[optB88-vdW on rev-vdW-DF2 geometries] clean Co(0001) single-crystal surface, ordered monolayer of the phosphonic acid C4H11O3P (R-PO(OH)2 → RPO3H* + ½ H2, R = butyl), Γ = 4.76 molecules nm⁻², 1/cell (remark: not checked against measurements; uncertain by about 0.2 μB): change in the ferromagnetic slab's spin moment on coating = 0.0 μB per molecule